Calculated properties

PBEsol ΔSCF on r²SCAN+rVV10 geometries predicts that an O atom (bonded to C; one of 3 alike) of intact adsorbed Co(CO)3(NO) on adsorbate-free Rh(111) (coverage 1.01 per nm²) (remark: not checked against measurements; at best metastable, as a reacted form is lower) has a core-level O 1s binding-energy shift (relative to O bonded to C in gaseous Co(CO)3(NO), after adding the adsorbate-free surface's work function) of -3.47 eV. r²SCAN ΔSCF gives an O atom (neighbours Zn at 1.93 Å (which has 4 O), In at 2.10 Å (5 O), In at 2.18 Å (6 O), In at 2.22 Å (6 O)) in amorphous In-Ga-Zn oxide (In:Ga:Zn = 3:1:1) (defect-free, quenched sample 5) (remark: not checked against measurements; a learned potential made the glass) a core-level O 1s binding-energy shift (relative to its element's mean in the defect-free film) of 0.24 eV. LAK ΔSCF on r²SCAN geometries gives an O atom (neighbours Zn at 1.89 Å (which has 3 O), Ga at 1.94 Å (5 O), Zn at 2.09 Å (4 O), In at 2.17 Å (6 O); 2.84 Å from the defect) at an O vacancy holding one H (charge +1; as H on metal; the missing O was bonded to 3 In and 1 Zn; nearest metals In at 2.2 Å, In at 2.3 Å, Zn at 2.5 Å, In at 2.6 Å and Ga at 3.3 Å) in non-crystalline In–Ga–Zn oxide with [In]:[Ga]:[Zn] = 4:1:1 (remark: not checked against measurements; a learned potential made the glass; without the cell's charged background, about 0.2 eV higher per unit of positive charge) a core-level O 1s binding-energy shift (relative to its element's mean in the defect-free film) of 0.56 eV. r²SCAN ΔSCF predicts that an O atom (bonded to 2 Hf at 1.90 to 1.97 Å with an angle of 132°; 2.3 Å from the defect's centre; 2.3 Å into the amorphous HfO2 from the electrode's outer plane) at a Ti vacancy (in the electrode's outer plane) in a stack of amorphous HfO₂ capacitor with TiN(001) electrodes (remark: atoms' shifts narrowly missed their lab check; one small model of the interface; the stack has a lower, rebuilt form) has a core-level O 1s binding-energy shift (relative to the same atom without the defect) of -0.65 eV. HSE06 ΔSCF on r²SCAN geometries predicts that an O atom (neighbours Ga at 1.79 Å (which has 4 O), Zn at 1.94 Å (5 O), Ga at 1.97 Å (6 O)) in amorphous Ga-Zn oxide (Ga:Zn = 5:1) (defect-free, quenched sample 3) (remark: not checked against measurements; a learned potential made the glass) has a core-level O 1s binding-energy shift (relative to its element's mean in the defect-free film) of -0.32 eV. HSE06 ΔSCF on r²SCAN geometries predicts that an O atom (of a hydroxyl; neighbours Zn at 2.01 Å (which has 4 O), Zn at 2.01 Å (4 O), Ga at 2.03 Å (5 O); H at 0.997 Å; 1.0 Å from the defect) at interstitial H (charge +1; as a hydroxyl; nearest metals Zn at 2.3 Å, Zn at 2.4 Å, Ga at 2.5 Å, Zn at 2.6 Å and Ga at 2.7 Å) in amorphous In-Ga-Zn oxide (In:Ga:Zn = 1:3:6) (remark: a learned potential made the glass; without the cell's charged background, about 0.2 eV higher per unit of positive charge) has a core-level O 1s binding-energy shift (relative to its element's mean in the defect-free film) of 1.04 eV. r²SCAN ΔSCF gives an O atom (neighbours Ga at 1.80 Å (which has 4 O), Ga at 1.84 Å (3 O); 3.26 Å from the defect) at an O vacancy holding one H (charge -1; as H on metal; the missing O was bonded to 1 In and 2 Ga; nearest metals Ga at 1.8 Å, In at 2.1 Å, Ga at 2.1 Å, Ga at 3.4 Å and Ga at 3.6 Å) in amorphous indium gallium oxide with an atomic In:Ga ratio of 1:5 (remark: not checked against measurements; a learned potential made the glass; metals trap two of the electrons, and in HSE06 such forms are almost never as stable as charge +1; without the cell's charged background, about 0.2 eV higher per unit of positive charge) a core-level O 1s binding-energy shift (relative to its element's mean in the defect-free film) of -1.38 eV. HSE06 ΔSCF on r²SCAN geometries gives an O atom (neighbours Zn at 1.89 Å (which has 3 O), Zn at 1.89 Å (4 O), Zn at 1.90 Å (4 O); 3.46 Å from the defect) at an O vacancy with one H 2.2 Å away (charge -1; as H on metal; the missing O was bonded to 4 Zn; the metals nearest to the vacant site are Zn at 1.6 Å, Zn at 1.6 Å, Zn at 1.9 Å, Zn at 2.3 Å and Zn at 3.4 Å) in amorphous indium zinc oxide with an atomic In:Zn ratio of 1:5 (remark: not checked against measurements; a learned potential made the glass; it may ionize in a larger cell; metals trap two of the electrons, and in HSE06 such forms are almost never as stable as charge +1; without the cell's charged background, about 0.2 eV higher per unit of positive charge) a core-level O 1s binding-energy shift (relative to its element's mean in the defect-free film) of -0.74 eV. LAK ΔSCF on r²SCAN geometries gives an O atom (of a hydroxyl; neighbours Ga at 1.88 Å (which has 5 O), Zn at 2.09 Å (5 O); H at 0.966 Å; 0.97 Å from the defect) at interstitial H (charge -1; as a hydroxyl; nearest metals Ga at 2.4 Å, Zn at 2.7 Å, Ga at 2.7 Å, Ga at 3.0 Å and Zn at 3.1 Å) in amorphous Ga-Zn oxide (Ga:Zn = 2:1) (remark: a learned potential made the glass; metals trap two of the electrons; without the cell's charged background, about 0.2 eV higher per unit of positive charge) a core-level O 1s binding-energy shift (relative to its element's mean in the defect-free film) of 0.81 eV. r²SCAN ΔSCF gives the F-Zr pair (F_O–Zr_La) in hexagonal La₂O₃ (charge +2, on the O site with 6 La at 2.73 Å, atom: O with 1 Zr at 2.17 Å, 4 La at 2.70 to 2.88 Å and 2 O at 2.76 to 2.80 Å, 2.2 Å from the defect) (remark: such values missed their lab check) a core-level O 1s binding-energy shift (relative to the same site in the perfect crystal) of 0.52 eV, a core-level O 1s binding-energy shift (relative to the mean over O's sites in the perfect crystal) of 0.26 eV, an initial-state part of the O 1s shift (relative to the same site in the perfect crystal) of 0.45 eV and a final-state (screening) part of the O 1s shift (relative to the same site in the perfect crystal) of 0.07 eV. HSE06 ΔSCF on HSE06+D3(BJ) geometries gives an O atom (bonded to 2 Hf at 1.94 to 1.99 Å with an angle of 107°; 2.5 Å from the defect's centre; 1.1 Å into the amorphous HfO2 from the interface) at an O vacancy (charge 0; 3.2 Å into the amorphous HfO2 from the interface) in a stack of amorphous HfO2 on monolayer WS2 (remark: atoms' shifts narrowly missed their lab check; one small model of the interface) a core-level O 1s binding-energy shift (relative to the mean line inside the amorphous HfO2 without the defect) of -1.06 eV. HSE06 ΔSCF predicts that an O atom (bonded to 1 H at 0.98 Å, 1 Zn at 1.97 Å, 1 Ga at 1.98 Å and 1 In at 2.45 Å; bonded to the added H; 1.6 Å into the amorphous In3GaZn2O8 from the interface) at an In vacancy with added 2 H (charge +1; 1.5 Å into the amorphous In3GaZn2O8 from the interface) in a stack of amorphous In₃GaZn₂O₈ capped with amorphous Al₂O₃ (remark: atoms' shifts narrowly missed their lab check; one small model of the interface; includes a wider rearrangement of the stack) has a core-level O 1s binding-energy shift (relative to the mean line inside the amorphous In3GaZn2O8 without the defect) of 1.85 eV. HSE06 ΔSCF on r²SCAN geometries gives an O atom (of a hydroxyl; neighbours In at 2.19 Å (which has 6 O), In at 2.20 Å (6 O), In at 2.34 Å (4 O); H at 0.974 Å; 0.97 Å from the defect) at interstitial H (charge -1; as a hydroxyl; nearest metals In at 2.5 Å, Ga at 2.6 Å, In at 2.6 Å, In at 2.7 Å and In at 3.3 Å) in amorphous In-Ga oxide (In:Ga = 2:1) (remark: a learned potential made the glass; metals trap two of the electrons, and in HSE06 such forms are almost never as stable as charge +1; without the cell's charged background, about 0.2 eV higher per unit of positive charge) a core-level O 1s binding-energy shift (relative to its element's mean in the defect-free film) of 0.96 eV. PBEsol ΔSCF on r²SCAN geometries gives an O atom (bonded to 1 Si at 1.69 Å, 1 Al at 1.84 Å and 1 Ta at 2.23 Å; bonded to the added Si; 2.1 Å into the amorphous Al2O3 from the electrode's outer plane) at Si on Al's site (2.9 Å into the amorphous Al2O3 from the electrode's outer plane) in a stack of sandwich of non-crystalline Al₂O₃ between TaN(001) slabs (oxygen content raised by 4.8 atoms per nm²) (remark: atoms' shifts narrowly missed their lab check; one small model of the interface; the stack has a lower, rebuilt form; the shift's zero is unsure by a few tenths of an eV) a core-level O 1s binding-energy shift (relative to the mean line 3 to 5.5 Å from the metal in the amorphous Al2O3 without the defect) of 0.55 eV, an initial-state part of the O 1s shift (relative to the mean line 3 to 5.5 Å from the metal in the amorphous Al2O3 without the defect) of 1.08 eV and a final-state (screening) part of the O 1s shift (relative to the mean line 3 to 5.5 Å from the metal in the amorphous Al2O3 without the defect) of -0.53 eV. LAK ΔSCF on r²SCAN geometries gives an O atom (bonded to 1 W at 1.96 Å and 2 Hf at 2.04 to 2.36 Å; 2.4 Å from the defect's centre; 2.2 Å into the monoclinic HfO2(010) from the electrode's outer plane) at interstitial O (1.3 Å outside the electrode's outer plane) in a stack of monoclinic HfO₂(010) film with W(110) top and bottom electrodes and 5.6 × 10¹⁴ cm⁻² of extra oxygen (remark: atoms' shifts narrowly missed their lab check; one small model of the interface; the shift's zero is unsure by a few tenths of an eV) a core-level O 1s binding-energy shift (relative to the mean line 3 to 5.5 Å from the metal in the monoclinic HfO2(010) without the defect) of -1.10 eV. PBEsol ΔSCF on HSE06 geometries predicts that an O atom (bonded to 4 Hf at 2.21 to 2.32 Å; 2.9 Å from the defect's centre; 3.2 Å into the amorphous HfO2 from the interface) at an O vacancy (charge +2; 0.4 Å into the amorphous HfO2 from the interface) in a stack of amorphous In₃GaZn₂O₈ capped with amorphous HfO₂ (remark: atoms' shifts narrowly missed their lab check; one small model of the interface; includes a wider rearrangement of the stack; atoms move off their sites) has a core-level O 1s binding-energy shift (relative to the same atom without the defect) of 0.27 eV, an initial-state part of the O 1s shift (relative to the same atom without the defect) of 0.19 eV and a final-state (screening) part of the O 1s shift (relative to the same atom without the defect) of 0.08 eV. r²SCAN ΔSCF on r²SCAN+rVV10 geometries predicts that an O atom (in C5H7O2; bonded to C, and to In of the surface; one of 2 alike) of reacted acetylacetone (enol) (split into C5H7O2 (on In) and H (on O)) on hydroxylated bixbyite In₂O₃(111) substrate with 3.4 × 10¹⁴ bridging OH groups/cm² (coverage 0.56 per nm²) (remark: not checked against measurements; other products may be lower) has a core-level O 1s binding-energy shift (relative to O bonded to C in gaseous Hacac) of -1.34 eV, an initial-state part of the O 1s shift (relative to O bonded to C in gaseous Hacac) of 0.00 eV and a final-state (screening) part of the O 1s shift (relative to O bonded to C in gaseous Hacac) of -1.34 eV. PBEsol ΔSCF on r²SCAN geometries gives Br on O's site in β-Ga2O3 in C2/m (charge +1, on the O site with 3 Ga at 1.84 to 1.94 Å, atom: O with 4 Ga at 1.89 to 2.08 Å, 3.0 Å from the defect) (remark: such values missed their lab check) a core-level O 1s binding-energy shift (relative to the same site in the perfect crystal) of 0.47 eV and a core-level O 1s binding-energy shift (relative to the mean over O's sites in the perfect crystal) of 0.59 eV. r²SCAN ΔSCF gives the Y-H pair (Y_Hf–Hᵢ) in ordered Hf₀.₅Zr₀.₅O₂ in Pc (polar orthorhombic phase, Hf and Zr in alternate (001) planes, charge 0, atom: O with 1 Zr at 2.06 Å, 1 Hf at 2.09 Å and 1 Y at 2.15 Å, 2.1 Å from the defect) (remark: such values missed their lab check) a core-level O 1s binding-energy shift (relative to the same site in the perfect crystal) of -0.24 eV, a core-level O 1s binding-energy shift (relative to the mean over O's sites in the perfect crystal) of -0.46 eV, an initial-state part of the O 1s shift (relative to the same site in the perfect crystal) of -0.28 eV and a final-state (screening) part of the O 1s shift (relative to the same site in the perfect crystal) of 0.04 eV. r²SCAN ΔSCF on HSE06 geometries gives an O atom (bonded to 2 Si at 1.62 Å with an angle of 132°; 3.2 Å from the defect's centre; 4.8 Å into the amorphous SiO2 from the other interface) at interstitial H (charge -1; 3.8 Å into the amorphous SiO2 from the interface) in a stack of SiO₂ on (001) silicon (model 2) (remark: atoms' shifts narrowly missed their lab check; one small model of the interface) a core-level O 1s binding-energy shift (relative to the same atom without the defect) of -0.51 eV. PBEsol ΔSCF on r²SCAN geometries gives the Nb-H pair (Nb_Zr–Hᵢ) in monoclinic O₂Zr in P2₁/c (charge 0, atom: O with 1 Nb at 1.96 Å and 2 Zr at 2.11 to 2.22 Å, 2.0 Å from the defect) (remark: such values missed their lab check) a core-level O 1s binding-energy shift (relative to the same site in the perfect crystal) of 0.29 eV and a core-level O 1s binding-energy shift (relative to the mean over O's sites in the perfect crystal) of 0.07 eV. r²SCAN ΔSCF on HSE06 geometries gives an O atom (bonded to 2 Si at 1.62 to 1.65 Å with an angle of 135°; 3.3 Å from the defect's centre; 1.1 Å into the amorphous SiO2 from the interface) at a Si vacancy (charge 0; 2.0 Å into the Si0.75Ge0.25 from the interface) in a stack of SiO₂ on (001)-oriented Si₀.₇₅Ge₀.₂₅ strained to match the silicon lattice (remark: atoms' shifts narrowly missed their lab check; one small model of the interface; the alloy is an ordered stand-in; atoms move off their sites) a core-level O 1s binding-energy shift (relative to the mean line inside the amorphous SiO2 without the defect) of -0.74 eV. LAK ΔSCF on r²SCAN geometries gives an O atom (neighbours Ga at 2.03 Å (which has 5 O), In at 2.11 Å (5 O), In at 2.14 Å (5 O), In at 2.24 Å (4 O); 2.49 Å from the defect) at an O vacancy holding one H (charge +1; as H on metal; the missing O was bonded to 3 In; nearest metals In at 1.9 Å, In at 2.1 Å, In at 2.3 Å, In at 3.1 Å and Ga at 3.3 Å) in non-crystalline In–Ga–Zn oxide with [In]:[Ga]:[Zn] = 2:1:1 (remark: not checked against measurements; a learned potential made the glass; without the cell's charged background, about 0.2 eV higher per unit of positive charge) a core-level O 1s binding-energy shift (relative to its element's mean in the defect-free film) of 0.32 eV. PBEsol ΔSCF on r²SCAN+rVV10 geometries gives an O atom (in O3; bonded to O, and to Cl of the surface) of reacted O3 (turned into ClO3 (with Cl from the slab, on Si)) on α-cristobalite SiO2(101) with 4.9 Cl per nm² (coverage 0.61 per nm²) (remark: not checked against measurements; other products may be lower; less sure, as electrons probably drifted into a level that the hole pulls down) a core-level O 1s binding-energy shift (relative to O bonded to O in gaseous O3) of -0.58 eV. r²SCAN ΔSCF on HSE06 geometries gives an O atom (bonded to 3 Al at 1.78 to 1.88 Å; 2.6 Å from the defect's centre; 5.4 Å into the amorphous Al2O3 from the interface) at an O vacancy (charge -2; 5.2 Å into the amorphous Al2O3 from the interface) in a stack of amorphous SiO₂ capped with amorphous Al₂O₃ (remark: atoms' shifts narrowly missed their lab check; one small model of the interface) a core-level O 1s binding-energy shift (relative to the same atom without the defect) of -0.96 eV. PBEsol ΔSCF on r²SCAN+rVV10 geometries gives an O atom (in C4H13N2OSn; bonded to H and Sn, and to Hf of the surface) of the adsorbed product of the step O-Sn(NMe2)3* + H2O → O-Sn(NMe2)2(OH)* + HNMe2 (earlier: Sn(NMe2)4 binds at O-H and loses NMe2 as HNMe2) on hydroxylated m-HfO₂(-111) slab with 2.3 singly coordinated and 2.3 bridge-bonded OH groups per nm² of surface (coverage 0.76 per nm²) (remark: not checked against measurements; the product may have lower forms) a core-level O 1s binding-energy shift (relative to O bonded to 2 H in gaseous H2O) of -2.53 eV. r²SCAN ΔSCF on HSE06 geometries gives an O atom (bonded to 1 Sn at 1.92 Å, 1 Ga at 1.92 Å and 1 In at 2.07 Å; bonded to the added Sn; 2.3 Å into the amorphous InGa3Zn2O8 from the interface) at Sn on Ga's site with added H (charge +2; 2.3 Å into the amorphous InGa3Zn2O8 from the interface) in a stack of amorphous HfO2 on amorphous InGa3Zn2O8 (remark: atoms' shifts narrowly missed their lab check; one small model of the interface; includes a wider rearrangement of the stack; atoms move off their sites) a core-level O 1s binding-energy shift (relative to the mean line inside the amorphous InGa3Zn2O8 without the defect) of -0.05 eV. LAK ΔSCF on r²SCAN geometries gives an O atom (neighbours Ga at 1.87 Å (which has 5 O), Ga at 2.10 Å (5 O), In at 2.14 Å (6 O), In at 2.26 Å (5 O); 2.49 Å from the defect) at an O vacancy with one H 2.3 Å away (charge -1; as H on metal; the missing O was bonded to 1 In and 3 Ga; the metals nearest to the vacant site are Ga at 1.6 Å, Ga at 1.7 Å, Ga at 2.3 Å, In at 2.7 Å and Ga at 3.3 Å) in amorphous indium gallium oxide with an atomic In:Ga ratio of 1:2 (remark: not checked against measurements; a learned potential made the glass; metals trap two of the electrons, and in HSE06 such forms are almost never as stable as charge +1; without the cell's charged background, about 0.2 eV higher per unit of positive charge) a core-level O 1s binding-energy shift (relative to its element's mean in the defect-free film) of -0.99 eV. LAK ΔSCF on r²SCAN geometries predicts that an O atom (neighbours Ga at 1.83 Å (which has 4 O), Ga at 1.86 Å (4 O), In at 2.14 Å (6 O)) in amorphous In-Ga-Zn oxide (In:Ga:Zn = 1:2:1) (defect-free, quenched sample 6) (remark: not checked against measurements; a learned potential made the glass) has a core-level O 1s binding-energy shift (relative to its element's mean in the defect-free film) of -0.09 eV. PBEsol ΔSCF on r²SCAN+rVV10 geometries predicts that an O atom (bonded to C and Si, and to Ta of the surface; O-C 1.43 Å, O-Si 1.84 Å, O-surface Ta 2.21 Å; one of 2 alike) of intact adsorbed Si(OEt)4 on clean cubic TaN(100) in a distorted geometry (coverage 0.65 per nm²) (remark: not checked against measurements; the thin slab distorts; the surface is metastable, as it has a lower form; the slab is probably too thin, so it may be 0.4 eV off; the hole is probably overscreened in this small cell) has a core-level O 1s binding-energy shift (relative to O bonded to C and Si in gaseous Si(OEt)4, after adding the adsorbate-free surface's work function) of -1.19 eV. r²SCAN ΔSCF on r²SCAN+rVV10 geometries predicts that an O atom (in OH; bonded to H, and to Pd of the surface; accepting an H bond from O) of reacted H2O2 (split into 2 × OH (on Pd)) on adsorbate-free Pd(111) (coverage 0.95 per nm²) (remark: not checked against measurements; other products may be lower) has a core-level O 1s binding-energy shift (relative to O bonded to H and O in gaseous H2O2, after adding the adsorbate-free surface's work function) of -6.12 eV, an initial-state part of the O 1s shift (relative to O bonded to H and O in gaseous H2O2, after adding the adsorbate-free surface's work function) of -1.50 eV and a final-state (screening) part of the O 1s shift (relative to O bonded to H and O in gaseous H2O2, after adding the adsorbate-free surface's work function) of -4.62 eV. PBEsol ΔSCF on HSE06 geometries predicts that an O atom (bonded to 1 Si at 1.64 Å, 1 Hf at 2.16 Å and 1 Zr at 2.20 Å; 3.1 Å from the defect's centre; 0.1 Å into the orthorhombic Hf0.5Zr0.5O2 from the interface) at an O vacancy with added 2 H (charge +2; at the interface) in a stack of orthorhombic Hf0.5Zr0.5O2(100) on amorphous SiO2 (remark: atoms' shifts narrowly missed their lab check; one small model of the interface; the alloy is an ordered stand-in) has a core-level O 1s binding-energy shift (relative to the mean line inside the orthorhombic Hf0.5Zr0.5O2 without the defect) of 1.11 eV, an initial-state part of the O 1s shift (relative to the mean line inside the orthorhombic Hf0.5Zr0.5O2 without the defect) of 0.50 eV and a final-state (screening) part of the O 1s shift (relative to the mean line inside the orthorhombic Hf0.5Zr0.5O2 without the defect) of 0.61 eV.